DFT results

Crystal	System	Theory	Remark	C_Q(¹⁷O) [MHz]	Quadrupolar asymmetry parameter η_Q
glassy InGaZnO4	O atom (bonded to 1 In, 1 Ga and 1 Zn; 2.62 Å from the defect) at interstitial H (charge +1; as a hydroxyl; nearest metals In at 2.6 Å, In at 2.7 Å, Ga at 3.0 Å, Ga at 3.0 Å and Zn at 3.4 Å)	DFT (r2SCAN)	such values missed their lab check; a learned potential made the glass	5.17	0.04